Simulation summary

Boltzmann transport at a constant relaxation time (r2SCAN's bands fitted to HSE06's, with spin-orbit coupling) run on Cd4ZnS5 [R3m] finished: peak power factor with electrons at 600 K for 10 fs = 4.6 μW/(cm K²), peak power factor with electrons at 600 K for 10 fs along the best axis = 4.8 μW/(cm K²), peak power factor with holes at 600 K for 10 fs = 26.6 μW/(cm K²), peak power factor with holes at 600 K for 10 fs along the best axis = 31.4 μW/(cm K²), conductivity mass with 10²¹ holes per cm³ at 600 K = 1.42 mₑ, Seebeck coefficient with 10²¹ holes per cm³ at 600 K from the bands alone = 115.8 μV/K